First-principles data

monoclinic AuNiBa4 (C2/m, no. 12); MACE-MPA-0 (machine-learned potential); K_0: 11 GPa
V3Mo3Sn2 (R-3); HSE06 hybrid DFT; density of electronic states g(E) within roughly 0.4 eV on either side of the Fermi level: 0.389 states/eV per atom
orthorhombic Au2Cs4PSb (Amm2, no. 38); PET-OMat-S+D3(BJ) (machine-learned potential); formation energy: -0.47 eV/atom
tetragonal ZnMnSrP (P4/nmm, no. 129); HSE06 hybrid DFT (remark: doubtful); formation energy: -0.53 eV/atom